## Ag1 Na1 S4 Sn1 Zn1 [No. 82]
PBEsol results
lowest optical-branch frequency at the BZ center (negative for an imaginary mode): 49.32 1/cm